Crystal; Symmetry; System; Functional; Result
orthorhombic IrMnO₄; Cmmm, #65; -; r2SCAN+U; "largest site-resolved magnetic moment 3.08 Bohr magnetons; volume magnetization μ0M 0.40 T; absolute spin polarisation at the Fermi level 41 %; E(lowest non-FM order) − E(FM) 29.2 meV per magnetic atom"
monoclinic Cr₂InBS₆; C2/m, #12; -; r2SCAN+rVV10; V/N 19 A^3/atom
Fe3Ni2CuSi12; P4/mmm; -; r2SCAN; "shear modulus of elasticity 71.2 GPa; elastic modulus (E) 188 GPa"
Cs2Fe2VO5(PO4); C2/m; -; r2SCAN+U; "largest site-resolved magnetic moment 3.95 Bohr magnetons; volume magnetization μ0M 0.00 T; E(lowest non-FM order) − E(FM) -29 meV per magnetic atom"
B2 CoHf; Pm3̄m, #221; double counting: fixed, bands: pbesol, kelvin: 600; PBEsol+DMFT at 600 K with a fixed double counting, paramagnetic; "DMFT gap in the paramagnetic phase 0.0 eV; ratio of the DMFT effective mass to the band mass 1.73; linear specific-heat coefficient γ (DMFT, per f.u.) 8.7 mJ/(mol K²); largest long-lived local moment along one axis in paramagnetic DMFT 0.49 Bohr magnetons; maximum instantaneous local moment along a single axis (DMFT) 1.49 Bohr magnetons"
monoclinic Hf₂SrO₅; P2₁/c, #14; -; r2SCAN; net spin moment 0.0 Bohr magnetons per atom
monoclinic Mn₂GaAlAs₄O₁₆; C2, #5; -; HSE06; calculated energy band gap 4.5 eV
triclinic Ge₅C₂F₂; P1̄, #2; -; r2SCAN+rVV10; "density 4.41 g/cm3; energy relative to competing phases 82 meV atom⁻¹; cohesive energy Ec 4.82 eV atom⁻¹; DOS at the Fermi level 0.01 per eV per atom"
tetragonal SnZnSe₂; I4/mcm, #140; -; r2SCAN+rVV10; "density 6.37 g/cm3; energy relative to competing phases 190 meV atom⁻¹; cohesive energy Ec 3.10 eV atom⁻¹; DOS at the Fermi level 0.06 per eV per atom"
MgScSbO5; P42/mmc; -; r2SCAN+rVV10; net spin moment 0.0 Bohr magnetons per atom
tetragonal Sn₃O₂; P4/nmm, #129; -; r2SCAN+rVV10; ΔEf -1.0 eV atom⁻¹
FeNi7; P-6m2; -; r2SCAN; "shear modulus of elasticity 88 GPa; elastic modulus (E) 232 GPa"
rhombohedral Ge₂Sb; R3̄m, #166; (0001) surface; r2SCAN; γ_surf 0.0 J m-2
monoclinic Cr₂OCl₄; C2/m, #12; -; r2SCAN+U+rVV10; V/N 19 A^3/atom
monoclinic CuK₄Sb₃; P2₁, #4; -; r2SCAN; ΔEf -0.5 eV atom⁻¹
TiTaN3; C2/m; -; r2SCAN; "density 6.63 g/cm3; energy relative to competing phases 36 meV atom⁻¹; cohesive energy Ec 6.84 eV atom⁻¹"